DFT results

According to r2SCAN, a Te-for-O substitution in monoclinic hafnium dioxide (space group P21/c) (on the O site with 4 Hf neighbours at a mean 2.20 Å, net spin 1 μB at charge +5 and 0 μB at charge +4, in a metastable form at charge +4) (remark: it has rearranged away from the named sites; one charge is never the lowest (negative U); an unsure charge correction; such energies were too low in their lab check) has a vertical emission energy for radiative electron capture at charge state +5 of 3.19 eV.
At the HSE06 level, a vacancy of Si in β-Si3N4 (space group P63/m) (net spin 1 μB at charge -3 and 0 μB at charge -4) (remark: an unsure charge correction; such energies were too low in their lab check) shows a vertical emission energy for radiative electron capture at charge state -3 of 1.53 eV, a vertical excitation energy from the defect level to the CBM, initial charge state -4 of 3.18 eV, a vertical emission energy for radiative hole capture at charge state -4 of 2.58 eV and a vertical photoionization energy for hole emission from charge state -3 of 4.24 eV.
At the HISS level, Hg on Si's site in zinc-blende SiGe (space group F-43m) (an ordered alloy, net spin 3 μB at charge +1 and 2 μB at charge 0) (remark: the spin is unsure; such values missed their lab check) shows a vertical emission energy for radiative electron capture at charge state +1 of 1.04 eV, a vertical excitation energy from the defect level to the CBM, initial charge state 0 of 1.32 eV and a vertical photoionization energy for hole emission from charge state +1 of 0.31 eV.
At the HISS level, Sn on Si's site in alpha-quartz SiO2 (space group P3221) (net spin 0 μB at charge 0 and 1 μB at charge -1) (remark: the same atoms are lower as another defect; such values missed their lab check) shows a vertical emission energy for radiative electron capture at charge state 0 of 0.08 eV, a vertical excitation energy from the defect level to the CBM, initial charge state -1 of 4.13 eV, a vertical emission energy for radiative hole capture at charge state -1 of 4.84 eV and a vertical photoionization energy for hole emission from charge state 0 of 8.89 eV.
According to HISS, Au at a substitutional site in Si (silicon) (net spin 2 μB at charge +1 and 1 μB at charge 0) (remark: the spin is unsure; such values missed their lab check) has a vertical emission energy for radiative electron capture at charge state +1 of 0.93 eV, a vertical excitation energy from the defect level to the CBM, initial charge state 0 of 1.21 eV, a vertical emission energy for radiative hole capture at charge state 0 of 0.21 eV and a vertical photoionization energy for hole emission from charge state +1 of 0.49 eV.
At the HSE06 level, Cr on Ga's site in β-Ga2O3 (space group C2/m) (on the Ga site with 4 O neighbours at a mean 1.84 Å, net spin 1 μB at charge +2 and 2 μB at charge +1, in a metastable form at charge +1) (remark: such energies were too low in their lab check) shows a vertical emission energy for radiative electron capture at charge state +2 of 1.93 eV.
At the HSE06 level, Hg on C's site in C (space group Fd-3m) (net spin 3 μB at charge +1 and 2 μB at charge 0) (remark: the spin is unsure; such energies were too low in their lab check) shows a vertical emission energy for radiative electron capture at charge state +1 of 3.45 eV, a vertical excitation energy from the defect level to the CBM, initial charge state 0 of 3.73 eV, a vertical emission energy for radiative hole capture at charge state 0 of 1.56 eV and a vertical photoionization energy for hole emission from charge state +1 of 1.85 eV.
According to HSE06, a complex of a Sn-for-Ga substitution and a Ga monovacancy in GaN (gallium(III) nitride) (net spin 2 μB at charge 0 and 1 μB at charge -1) (remark: such energies were too low in their lab check) has a vertical emission energy for radiative electron capture at charge state 0 of 1.10 eV, a vertical excitation energy from the defect level to the CBM, initial charge state -1 of 2.27 eV, a vertical emission energy for radiative hole capture at charge state -1 of 0.94 eV and a vertical photoionization energy for hole emission from charge state 0 of 2.11 eV.
At the r2SCAN level, a vacancy of Zr in monoclinic ZrO2 (space group P21/c) (net spin 1 μB at charge -3 and 0 μB at charge -4) (remark: one charge is never the lowest (negative U); such energies were too low in their lab check) shows a vertical emission energy for radiative electron capture at charge state -3 of 1.61 eV.
At the DD-r2SCAN level, a complex of a Si monovacancy and a Si monovacancy in 4H-silicon carbide (on the quasi-cubic site of Si and the quasi-cubic site of Si, net spin 2 μB at charge 0 and 3 μB at charge -1) (remark: the same atoms are lower as another defect; the spin is unsure; may be a broken-symmetry spin state; such values missed their lab check) shows a vertical emission energy for radiative electron capture at charge state 0 of 1.24 eV, a vertical excitation energy from the defect level to the CBM, initial charge state -1 of 2.09 eV, a vertical emission energy for radiative hole capture at charge state -1 of 1.42 eV and a vertical photoionization energy for hole emission from charge state 0 of 2.26 eV.